First-principles data

Within PBEsol, orthorhombic SnSiO4 in Cmmm (ε_biax = +1.5% in the (010) plane, all other strains zero) is found to have a strain-induced change in total energy of 9.401 meV/atom and an average in-plane stress (tensile positive) of 10.19 GPa.
A two-dimensional (2D) nanosheet of Tl2O (thallium(I) oxide) (under an in-plane biaxial strain of -1.5%) was studied in r2SCAN, where its strain-induced change in total energy equals 3.135 meV/atom and its average in-plane stress (tensile positive) equals -0.810 N/m.
Within MACE-MPA-0 (machine-learned potential), rhombohedral Fe2Ni3 in R-3m ((0001)-plane biaxial strain: -0.75%) is found to have a strain-induced change in total energy of 1.511 meV/atom and an average in-plane stress (tensile positive) of -2.870 GPa.
trigonal ZrTaWC3 in P-3m1 (-0.8% [1-100] uniaxial strain) was studied in PET-MAD-S 1.6 (machine-learned potential), where its strain-induced change in total energy equals 0.789 meV/atom and its tension-positive uniaxial stress equals -2.745 GPa.